r2SCAN molecular dynamics run on HF-modified H-Si(111) (originally one H on each top Si, 1.7 HF/nm² added), recoil ejection of Si(SiH)F2 from the surface, T = 0 K, supercell area 1.15 nm², one trajectory following a 24.88 eV outward normal recoil of the whole Si(SiH)F2 species, with its Si atom 2.98 Å deeper than the topmost atom and 3 Si–Si bonds to the surface finished: kinetic energy of Si(SiH)F2 along the surface normal at t = 7.59 fs = 23.98 eV, kinetic energy of Si(SiH)F2 along the surface normal at t = 15.17 fs = 21.81 eV, kinetic energy of Si(SiH)F2 along the surface normal at t = 22.83 fs = 19.40 eV, kinetic energy of Si(SiH)F2 along the surface normal at t = 30.54 fs = 17.27 eV, kinetic energy of Si(SiH)F2 along the surface normal at t = 39.55 fs = 15.98 eV, kinetic energy of Si(SiH)F2 along the surface normal at t = 48.66 fs = 15.03 eV